First-principles data

HSE06 on r²SCAN geometries gives an O atom (neighbours Ga at 1.85 Å (which has 4 O), Ga at 1.97 Å (4 O), Ga at 2.35 Å (5 O), In at 2.42 Å (6 O); 2.65 Å from the defect) at an O vacancy (charge +1; the missing O was bonded to 1 In and 2 Ga; nearest metals Ga at 2.0 Å, In at 2.0 Å, Ga at 2.5 Å, Ga at 3.0 Å and Ga at 3.4 Å) in amorphous In-Ga mixed oxide with a molar In-to-Ga ratio of 1:2 (remark: not checked against measurements; a learned potential made the glass; this form is never the stable one in HSE06) an isotropic ¹⁷O hyperfine constant a_iso of -39.2 MHz, a principal value of A(¹⁷O) with the smallest magnitude of -30.8 MHz, a ¹⁷O HFC tensor principal value of intermediate magnitude of -31.1 MHz and an oxygen-17 principal hyperfine parameter A of largest magnitude of -55.8 MHz.
LAK on r²SCAN geometries gives an O atom (neighbours Zn at 2.00 Å (which has 4 O), In at 2.11 Å (5 O), In at 2.17 Å (5 O), In at 2.26 Å (4 O); 2.55 Å from the defect) at an O vacancy with one H 2.4 Å away (charge 0; as H on metal; the missing O was bonded to 2 In and 2 Zn; the metals nearest to the vacant site are In at 1.8 Å, In at 2.0 Å, In at 2.5 Å, Zn at 2.5 Å and Zn at 2.8 Å) in In-Ga-Zn oxide (amorphous, 5:1:6 metal atomic ratio) (remark: not checked against measurements; a learned potential made the glass; it may ionize in a larger cell; this form is never the stable one in HSE06) an isotropic ¹⁷O hyperfine constant a_iso of -42.3 MHz, a principal value of A(¹⁷O) with the smallest magnitude of -34.0 MHz, a ¹⁷O HFC tensor principal value of intermediate magnitude of -34.1 MHz and an oxygen-17 principal hyperfine parameter A of largest magnitude of -58.8 MHz.
DFT-r2SCAN predicts that an O atom (neighbours Ga at 1.89 Å (which has 5 O), In at 2.18 Å (6 O), In at 2.24 Å (5 O), In at 2.26 Å (6 O); 3.58 Å from the defect) at an O vacancy holding one H (charge 0; as H on metal; the missing O was bonded to 2 In and 2 Ga; nearest metals In at 1.8 Å, Ga at 2.1 Å, In at 2.5 Å, Ga at 2.9 Å and In at 3.0 Å) in amorphous In-Ga mixed oxide with a molar In-to-Ga ratio of 2:1 (remark: not checked against measurements; a learned potential made the glass; it may ionize in a larger cell; this form is never the stable one in HSE06) has an isotropic ¹⁷O hyperfine constant a_iso of -47.1 MHz, a principal value of A(¹⁷O) with the smallest magnitude of -37.8 MHz, a ¹⁷O HFC tensor principal value of intermediate magnitude of -37.9 MHz and an oxygen-17 principal hyperfine parameter A of largest magnitude of -65.5 MHz.
LAK on r²SCAN geometries gives an O atom (neighbours Ga at 1.86 Å (which has 4 O), Ga at 1.87 Å (3 O), Zn at 1.96 Å (5 O); 3.31 Å from the defect) at an O vacancy holding one H (charge 0; as H on metal; the missing O was bonded to 1 In, 1 Ga and 1 Zn; nearest metals Ga at 2.1 Å, Zn at 2.2 Å, In at 2.2 Å, Zn at 3.3 Å and Zn at 3.5 Å) in In-Ga-Zn oxide (amorphous, 1:3:6 metal atomic ratio) (remark: not checked against measurements; a learned potential made the glass; it may ionize in a larger cell; this form is never the stable one in HSE06) an isotropic ¹⁷O hyperfine constant a_iso of -83.0 MHz, a principal value of A(¹⁷O) with the smallest magnitude of -74.0 MHz, a ¹⁷O HFC tensor principal value of intermediate magnitude of -74.0 MHz and an oxygen-17 principal hyperfine parameter A of largest magnitude of -99.0 MHz.
LAK on r²SCAN geometries predicts that an O atom (neighbours Ga at 1.83 Å (which has 4 O), Zn at 1.93 Å (4 O), In at 2.14 Å (4 O); 2.96 Å from the defect) at an O vacancy holding one H (charge 0; as H on metal; the missing O was bonded to 2 In and 2 Zn; nearest metals Zn at 1.7 Å, Zn at 1.8 Å, Ga at 2.7 Å, In at 2.7 Å and Ga at 3.3 Å) in amorphous InGaZnO₄ quenched at 270 K/ps (remark: not checked against measurements; a learned potential made the glass; it may ionize in a larger cell; this form is never the stable one in HSE06) has an isotropic ¹⁷O hyperfine constant a_iso of -127 MHz, a principal value of A(¹⁷O) with the smallest magnitude of -111 MHz, a ¹⁷O HFC tensor principal value of intermediate magnitude of -112 MHz and an oxygen-17 principal hyperfine parameter A of largest magnitude of -159 MHz.
HSE06 on r²SCAN geometries gives an O atom (neighbours Ga at 1.89 Å (which has 4 O), Ga at 1.94 Å (4 O), Zn at 2.01 Å (4 O); 2.6 Å from the defect) at an O vacancy with one H 2.3 Å away (charge 0; as H on metal; the missing O was bonded to 3 Ga; the metals nearest to the vacant site are Ga at 1.6 Å, Ga at 1.7 Å, Ga at 1.9 Å, Zn at 3.2 Å and Ga at 3.3 Å) in amorphous Ga-Zn oxide (Ga:Zn = 5:1) (remark: not checked against measurements; a learned potential made the glass; this form is never the stable one in HSE06) an isotropic ¹⁷O hyperfine constant a_iso of -197 MHz, a principal value of A(¹⁷O) with the smallest magnitude of -179 MHz, a ¹⁷O HFC tensor principal value of intermediate magnitude of -180 MHz and an oxygen-17 principal hyperfine parameter A of largest magnitude of -231 MHz.
LAK on r²SCAN geometries predicts that an O atom (neighbours In at 2.10 Å (which has 4 O), In at 2.11 Å (6 O), In at 2.12 Å (5 O), Zn at 2.49 Å (5 O); 3.54 Å from the defect) at an O vacancy holding one H (charge 0; as H on metal; the missing O was bonded to 2 In and 1 Ga; nearest metals In at 2.1 Å, Ga at 2.2 Å, In at 2.4 Å, Zn at 3.8 Å and In at 3.9 Å) in amorphous In-Ga-Zn oxide (In:Ga:Zn = 10:1:1) (remark: not checked against measurements; a learned potential made the glass; it may ionize in a larger cell; this form is never the stable one in HSE06) has an isotropic ¹⁷O hyperfine constant a_iso of -47.9 MHz, a principal value of A(¹⁷O) with the smallest magnitude of -36.2 MHz, a ¹⁷O HFC tensor principal value of intermediate magnitude of -36.4 MHz and an oxygen-17 principal hyperfine parameter A of largest magnitude of -71.2 MHz.
LAK on r²SCAN geometries predicts that an O atom (neighbours Ga at 1.87 Å (which has 4 O), Ga at 1.92 Å (4 O), In at 2.19 Å (5 O); 2.87 Å from the defect) at an O vacancy (charge +1; the missing O was bonded to 3 Ga; nearest metals Ga at 1.8 Å, Ga at 2.1 Å, Ga at 3.0 Å, Zn at 3.1 Å and Ga at 3.5 Å) in In-Ga-Zn oxide (amorphous, 1:4:1 metal atomic ratio) (remark: not checked against measurements; a learned potential made the glass; this form is never the stable one in HSE06) has an isotropic ¹⁷O hyperfine constant a_iso of -64.3 MHz, a principal value of A(¹⁷O) with the smallest magnitude of -57.2 MHz, a ¹⁷O HFC tensor principal value of intermediate magnitude of -57.4 MHz and an oxygen-17 principal hyperfine parameter A of largest magnitude of -78.3 MHz.
LAK on r²SCAN geometries gives an O atom (neighbours Ga at 1.94 Å (which has 5 O), Zn at 2.02 Å (4 O), Ga at 2.03 Å (4 O), In at 2.31 Å (4 O); 1.83 Å from the defect) at an O vacancy with one H 3.8 Å away (charge 0; as H on metal; the missing O was bonded to 1 In and 2 Ga; the metals nearest to the vacant site are In at 1.5 Å, Ga at 1.8 Å, Zn at 2.3 Å, Ga at 2.8 Å and Zn at 3.7 Å) in In-Ga-Zn oxide (amorphous, 1:2:1 metal atomic ratio) (remark: not checked against measurements; a learned potential made the glass; this form is never the stable one in HSE06) an isotropic ¹⁷O hyperfine constant a_iso of -45.6 MHz, a principal value of A(¹⁷O) with the smallest magnitude of -32.9 MHz, a ¹⁷O HFC tensor principal value of intermediate magnitude of -33.1 MHz and an oxygen-17 principal hyperfine parameter A of largest magnitude of -70.9 MHz.